DFT results

- amorphous Ga-Zn oxide (Ga:Zn = 5:1), Ga atom (bonded to 5 O; 4.00 Å from the defect) at interstitial H (charge +1; as a hydroxyl; nearest metals Ga at 2.4 Å, Ga at 2.4 Å, Ga at 2.8 Å, Ga at 3.0 Å and Ga at 3.1 Å): HSE06 on r²SCAN geometries (remark: such values missed their lab check; a learned potential made the glass) gallium-71 quadrupolar coupling C_Q 6.2 MHz
- non-crystalline Ga-Zn oxide of metal composition Ga:Zn = 2:1, Ga atom (bonded to 4 O; 2.62 Å from the defect) at interstitial H (charge +1; as a hydroxyl; nearest metals Ga at 2.4 Å, Ga at 2.5 Å, Zn at 2.5 Å, Ga at 2.6 Å and Ga at 3.4 Å): HSE06 on r²SCAN geometries (remark: such values missed their lab check; a learned potential made the glass; includes a lasting rearrangement of the glass) gallium-71 quadrupolar coupling C_Q -20.2 MHz
- non-crystalline Ga-Zn oxide of metal composition Ga:Zn = 1:1, Ga atom (bonded to 4 O; 2.93 Å from the defect) at an O vacancy holding two H (charge +2; as one H on metal and a hydroxyl; the missing O was bonded to 2 Ga and 1 Zn; nearest metals Ga at 1.7 Å, Ga at 1.9 Å, Zn at 2.3 Å, Zn at 2.7 Å and Ga at 3.4 Å): LAK on r²SCAN geometries (remark: such values missed their lab check; a learned potential made the glass) gallium-71 quadrupolar coupling C_Q 20.3 MHz
- amorphous In-Ga oxide (In:Ga = 1:2), Ga atom (bonded to 4 O at 1.84 to 1.88 Å), defect-free, quenched sample 5: HSE06 on r²SCAN geometries (remark: such values missed their lab check; a learned potential made the glass; the sign means little, as η is near 1) gallium-71 quadrupolar coupling C_Q 14.5 MHz